First-principles data

Calculations on a C-vacancy complex in Si (charge -1, spin 1/2, about Cs symmetry, nucleus: Si with 4 Si at 2.35 to 2.36 Å, 5.88 Å from the atom with the most spin) with HSE (remark: the isotropic part lacks core polarization) yield a principal ²⁹Si hyperfine value (smallest in size) of -10.9 MHz, a principal ²⁹Si hyperfine value (middle in size) of -11.3 MHz and a principal ²⁹Si hyperfine value (largest in size) of -16.8 MHz.